Computed values

Si substituting for Co at the Σ3 (112)[1-10] symmetric tilt grain boundary in fluorite CoSi2, 2.89 solute atoms per nm²
functional: PBEsol + Landauer transport
remark: the same calculation in r2SCAN missed its lab check on pure metals' clean boundaries; the solute changed the boundary's structure; may not be converged
solute contribution to the specific grain boundary resistance: 0.12 fΩ m²
area-normalized resistance: 1.72 fΩ m²
mean electron reflectance: 58.5 %
Landauer G/A: 0.3393 ×10¹⁵ S/m²

surface reaction Al(CH₃)ClI* → Al(CH₃)Cl* + I* on the Al-terminated γ-TiAl(110) surface
functional: RPBE//rev-vdW-DF2
remark: this method puts whole depositions too far uphill
reaction energy at infinite separation of the adsorbed species: -0.03 eV

unsupported (101) nanosheet comprising 8 cationic layers of t-Hf₀.₅Zr₀.₅O₂ (P42/nmc), indexed on a 3.6 × 3.6 × 5.2 Å cell, Hf and Zr in alternate planes, with 4 H2O taken up on each face per 45 Å² cell
functional: LDA on r²SCAN+rVV10 geometries
remark: the same calculation in r2SCAN+rVV10 missed its lab check
surface energy σ (mean of both faces, relative to the crystal and free H2O at 0 K): -0.66 J/m^2
mean H₂O uptake energy per molecule, relative to the adsorbate-free film (negative if downhill): -1.479 eV

gas-phase reaction Ti(OiPr)4 → TiH(OiPr)3 + Me2CO
functional: r²SCAN-D4//PBE0-D3(BJ)
remark: not checked against measurements; the saddle lies below the separated products
single-step enthalpy barrier at 298 K: 187.9 kJ mol⁻¹

perovskite SrCeO3, stress-free, space group Pnma, pseudocubic axes a ≤ b ≤ c, single domain at 0 K and fixed strain
functional: DFT (PBEsol)
minimum eigenvalue of the total (electronic + ionic) dielectric tensor: 22.0
middle principal value of the diagonalised static permittivity tensor: 23.1
largest eigenvalue of the static dielectric tensor: 34.0

reaction cyclo[CH2CHCHCHCHCH]* → C6H6* + H* on Si-terminated tetragonal MoSi2(112)
functional: harmonic transition-state theory on RPBE//rev-vdW-DF2
log10 of the forward rate constant in s⁻¹ at 200 °C: 9.7
log10 of the forward rate constant in s⁻¹ at 300 °C: 10.6
log10 of the forward rate constant in s⁻¹ at 400 °C: 11.2
log10 of the reverse rate constant in s⁻¹ at 300 °C, per site at unit coverages: 6.7

initially bare AlN(10-10), after adsorbing 3.2 HF per nm², 0.93 nm² cell
functional: HSE06//r²SCAN+rVV10
vacuum-referenced VBM of the slab's upper half: -7.54 eV
conduction band minimum of the slab's upper half relative to vacuum: -3.03 eV

rutile TiO2 with 1 Mg for Ti and 2 Sb for Ti in 8 formula units, lowest arrangement found, stress-free, space group Imm2, the ideal rutile cell's axes a ≤ b
functional: DFT-LDA
remark: not checked against measurements
unit-cell dimension a: 4.587 Å
b lattice parameter: 4.587 Å
c-axis length: 2.996 Å
volume per formula unit: 31.52 Å³
largest cell-angle deviation Δθ_max from 90°: 0.4 deg